{"formula": "diamond cubic silicon", "sg": "Fd-3m", "case": "vanadium interstitial, charge 0, spin 5/2, about Td symmetry, nucleus: Si with 4 Si at 2.35 to 2.40 Å and 1 V at 2.72 Å, 2.72 Å from the atom with the most spin, mean of 6 alike", "xc": "r2SCAN on HSE06 geometries", "remark": "the ground state is unsure; rough, as it's sensitive to the k-mesh; the isotropic part lacks core polarization", "²⁹Si a_iso [MHz]": 5.07, "²⁹Si anisotropic HFCC A_aniso (A∥ = A_iso + 2A_aniso) [MHz]": -1.69}